With BSE on r2SCAN, we obtain for cubic Mg<sub>6</sub>GeO<sub>8</sub> (space group Fm-3m, #225) an O K-edge XLD of 0.00 Mb and a redshift of the first oxygen K-edge peak from the conduction band onset by the Bethe-Salpeter equation of 1.4 eV.

Calculations on PrNdTe (space group I4/mmm) with r2SCAN, from the optical spectrum yield a Drude plasma energy ħω_p of 3.67 eV.

With r2SCAN+rVV10, we obtain for cubic PmSe (space group Fm-3m, #225) a ΔH<sub>f</sub> of -2.13 eV/atom.

With DFT (PBEsol), we obtain for C15 HfV<sub>2</sub> a ΔH<sub>f</sub> of 0.04 eV/atom.